According to r2SCAN, Ta (space group Im-3m) (compression ∥ [111], all other σij = 0) has a lowest normal-mode frequency of a small supercell at 8% compression strain (center-of-mass translations omitted, negative for an unstable mode) of 0.51 THz.